We ran r2SCAN+rVV10 on an Ir atom (in C6H8Ir; bonded to 4 C, and to O of the surface) of the adsorbed product of the step O-H* + Ir(MeCp)(chd) → O-Ir(chd)* + MeCpH (chd = 1,3-cyclohexadiene) on SiO2(101) (α-cristobalite, single SiOH: 4.9 nm⁻²) (adsorbate coverage of 0.61 per nm²) (remark: the product may have lower forms) and found that its shortest bond length Ir-C is 2.07 Å, its longest bond length Ir-C is 2.11 Å, its bond length Ir-O (to the surface) is 1.92 Å and its height above the adsorbate-free surface's top heavy atom is 1.3 Å. When La on Hf's site next to interstitial Li in monoclinic HfO2 (P21/c) (charge +2, spin 1, about C1 symmetry, nucleus: O with 1 O at 2.10 Å and 4 Hf at 2.17 to 2.49 Å, 4.81 Å from the atom with the most spin) is calculated with PBEsol on HSE06 geometries, the isotropic ¹⁷O hyperfine coupling a is -24.4 MHz, the axial ¹⁷O hyperfine coupling b (A∥ = a + 2b) is -31.3 MHz, the quadrupole coupling eQVzz/h of ¹⁷O is -5.53 MHz and the net spin on the atom (in its Voronoi cell) is 0.394 electrons. We ran ωB97M-V//r2SCAN+rVV10 on TaF5 on Si(100)-(2×1) with each dimer atom capped by a single Cl (molecular adsorption, coverage 0.85 nm⁻²) (remark: not checked against measurements; counts from the monomer, though the vapour can be largely dimers; at best metastable, as a reacted form is lower in r2SCAN+rVV10) and found that its adsorption energy (negative if bound) is -0.33 eV.